DFT results

With r2SCAN+U, we obtain for NaNi2TeO6 in C2 a magnetic moment per atom of 0.00 Bohr magnetons per atom.

Calculations on Rb2Ni3O4 in Fddd with r2SCAN+rVV10 yield a calculated electronic band gap of 1.14 eV.

Calculations on Pa2O4S in R-3m with HSE06 yield a calculated smallest direct gap of 2.56 eV.

With r²SCAN, we obtain for Mn3Os in P4/mmm a maximum local moment m_max of 3.61 Bohr magnetons, a saturation magnetic polarisation Js of 0.81 T, a Fermi-level spin polarization magnitude of 17 % and an energy of the lowest non-ferromagnetic order relative to the ferromagnetic state of -468 meV per magnetic atom.

Calculations on PdTiF6 in R-3 with PBE yield an atomic volume of 15.2 A^3/atom.

With r²SCAN, we obtain for Ba2Ag9Al8 in R-3m a formation energy per atom of -0.18 eV per atom.

With r²SCAN, we obtain for KAlSiO4 in P31c a crystal density of 2.61 g/cm³, a decomposition energy (negative if stable) of -53 meV per atom and an E_coh of 5.95 eV per atom. When KAlSiO4 (kaliophyllite) is measured, the density is 2.61 g/cm³.

Calculations on Nb2RuIr in I4/mmm with PBE yield an atomic volume of 16.0 A^3/atom.

With r2SCAN+U+rVV10, we obtain for tungsten trichloride (WCl3) in R-3 an atomic volume of 24.0 A^3/atom.

With r2SCAN+rVV10, we obtain for LuAsTe in P4/nmm an atomic volume of 23.8 A^3/atom.

Calculations on LaPd3B2 in P6/mmm with r²SCAN (remark: the magnetic order is undecided) yield a maximum local moment m_max of 0.18 Bohr magnetons, a saturation magnetic polarisation Js of 0.05 T, a Fermi-level spin polarization magnitude of 0.0 % and an energy of the lowest non-ferromagnetic order relative to the ferromagnetic state of 0.0 meV per magnetic atom.

Calculations on Ti2NiAl3 in P63/mmc with r²SCAN yield a maximum local moment m_max of 0.91 Bohr magnetons, a saturation magnetic polarisation Js of 0.33 T, a Fermi-level spin polarization magnitude of 31 % and an energy of the lowest non-ferromagnetic order relative to the ferromagnetic state of 24 meV per magnetic atom.